Simulation summary

Formula & System & Method & Remark & Result \\
\hline
tetragonal (P42/nmc) ZrO2 with La on 3.12% of the cation sites and H on 1.56% of the anion sites & stress-free, one quasi-random Zr31LaO63H cell & r²SCAN+rVV10 & - & ECN(La) 7.7; average first-shell bond length of La 2.371 Å; ECN(Zr) 6.6; average first-shell bond length of Zr 2.153 Å; ECN(O) 3.3; average first-shell bond length of O 2.157 Å \\
co-substituted antipolar Pbca-Hf0.5Zr0.5O2 with La at a cation fraction of 6.25% and H at an anion fraction of 3.12% & unstressed, disorder represented by a single Hf15Zr15La2O62H2 quasirandom cell & r²SCAN+rVV10 & - & ECN(La) 6.9; average first-shell bond length of La 2.366 Å; ECN(Hf) 6.9; average first-shell bond length of Hf 2.133 Å; ECN(Zr) 6.8; average first-shell bond length of Zr 2.149 Å \\
La/V co-substituted Pca2₁ ZrO2 (La on 9.38% of cation sites, V on 9.38% of cation sites) & unstressed, disorder represented by a single Zr26La3V3O64 quasirandom cell & r²SCAN+rVV10 & the polar phase is strongly distorted & ECN(La) 6.8; average first-shell bond length of La 2.391 Å; ECN(Zr) 6.2; average first-shell bond length of Zr 2.131 Å; ECN(V) 4.4; average first-shell bond length of V 1.805 Å \\